Formula & Symmetry & Functional & Density [g/cm^3] & Energy above the convex hull of competing phases [meV per atom] & Cohesive energy (E$_{coh}$) [eV atom⁻¹] \\
\hline
PbGaF$_7$ & Imma, No. 74 & DFT (r2SCAN) & 4.80 & 35 & 3.71 \\
2H-CuCoO$_2$ & - & DFT (r2SCAN) & 6.56 & -57 & 4.69 \\